1. diffusion of the Al self-interstitial along the Σ5 (310)[001] symmetric tilt grain boundary in θ-CuAl2: r2SCAN (remark: not checked against measurements; may depend on the cell's width; the defect's lowest form includes an antisite, and might come apart) minimum migration barrier over directions, relative to the bulk value 0.22 eV, migration barrier in the easiest direction minus the bulk's, plus the segregation energy -0.84 eV
2. diffusion of interstitial Al along the Σ3(112)[1-10] symmetric tilt grain boundary of RuAl with the CsCl structure: RPBE (remark: not checked against measurements; the defect's lowest form includes an antisite, and might come apart; a path might leave an antisite behind) minimum migration barrier over directions, relative to the bulk value 0.03 eV, migration barrier in the easiest direction minus the bulk's, plus the segregation energy -1.08 eV
3. diffusion of the Al self-interstitial along the coincidence interface of Al-terminated θ-CuAl2(001) with O-terminated α-quartz SiO2(0001), matched at 3:5 surface cells, rotated by 15°, SiO2 strained by 3.5% and -0.4%: r2SCAN (remark: this method missed its lab check; an idealized interface; may depend on the cell's width; the defect's lowest form includes an antisite, and might come apart) minimum migration barrier over directions, relative to the bulk value 0.09 eV, migration barrier in the easiest direction minus the bulk's, plus the segregation energy -1.14 eV
4. diffusion of the Si self-interstitial along the coincidence interface of Si-terminated CoSi2(111) with N-terminated wurtzite AlN(000-1), 9:13 supercell match, relative rotation 13.9°, with the strain (0.7% and 0.7%) applied to AlN: RPBE (remark: the same calculation in r2SCAN missed its lab check; an idealized interface; the defect's lowest form includes an antisite, and might come apart) minimum migration barrier over directions, relative to the bulk value -1.23 eV, migration barrier in the easiest direction minus the bulk's, plus the segregation energy -3.12 eV
5. diffusion of the Al interstitial or interstitialcy along the Σ7 (321)[-111] symmetric tilt grain boundary in diamond-cubic Si, q = +1: r2SCAN (remark: not checked against measurements; no finite-size charge correction; not relaxed in its magnetic state) minimum migration barrier over directions, relative to the bulk value -0.37 eV
6. diffusion of the Co vacancy along the coincidence interface of B20 CoSi(001) with Ti-terminated TiN(111), 6:15 supercell match, relative rotation 0°, with the strain (1.5% and -2.4%) applied to TiN: RPBE (remark: the same calculation in r2SCAN missed its lab check; an idealized interface; not relaxed in its magnetic state; the saddle's electronic state is unsure; the interface was relaxed in a higher electronic state) minimum migration barrier over directions, relative to the bulk value -0.53 eV, migration barrier in the easiest direction minus the bulk's, plus the segregation energy -0.73 eV
7. diffusion of the Si self-interstitial along the (111) twin boundary in MnP-type NiSi: RPBE (remark: not checked against measurements; the defect's lowest form includes an antisite, and might come apart) minimum migration barrier over directions, relative to the bulk value 0.43 eV, migration barrier in the easiest direction minus the bulk's, plus the segregation energy -1.31 eV
8. diffusion of the Co vacancy along the coincidence interface of B20 CoSi(001) with Ta-terminated WC-type TaN(0001), 8:21 supercell match, relative rotation 0°, with the strain (-0.5% and -1.5%) applied to TaN: PBEsol (remark: the same calculation in r2SCAN missed its lab check; an idealized interface; not relaxed in its magnetic state; the saddle's electronic state is unsure; the interface was relaxed in a higher electronic state) minimum migration barrier over directions, relative to the bulk value -0.28 eV, migration barrier in the easiest direction minus the bulk's, plus the segregation energy -0.73 eV